Calculated properties

compound & system & theory & remark & most stable charge state over the full Si bandgap [e] \\
\hline
a regular Si atom (as a self-trapping site) near the interface of HfO2/SiO2 on Si(001) & 2.5 Å into the amorphous SiO2 from interface 4, the lower (001) face of Si against SiO2, at a site bonded to 4 O & HISS & one site in one model; shallow levels aren't counted & 0.00 \\
regular Si-Si bond with added NH near the interface of SiO2 on Si(001) & 0.2 Å into the a-SiO$_2$ from interface 2 & TASK & one site in one model; shallow levels aren't counted; a lower structure may be missing & 0.00 \\